When ZrTaGe2Si2 [C2/m, monoclinic] is calculated with PET-OMAD-S (machine-learned potential) (remark: without LO-TO splitting), the highest zone-center phonon is 282 cm⁻¹.